Within r²SCAN, a Ga atom (bonded to 5 O; 2.56 Å from the defect) at interstitial H (charge +1; as a hydroxyl; nearest metals Ga at 2.6 Å, In at 2.6 Å, Zn at 2.6 Å, Zn at 2.9 Å and Ga at 3.2 Å) in amorphous form of InGaZnO₄ (remark: such values missed their lab check; a learned potential made the glass; includes a lasting rearrangement of the glass) is found to have a ⁷¹Ga quadrupolar coupling constant C_Q of -15.5 MHz and an EFG asymmetry parameter η of 0.81.